First-principles data

optB88-vdW//rev-vdW-DF2 predicts that CH2CH2CHC* on Ru(0001) (remark: the same calculation in rev-vdW-DF2 missed its lab check) has a formation energy (against CH4(g) and H2(g)) of 2.85 eV.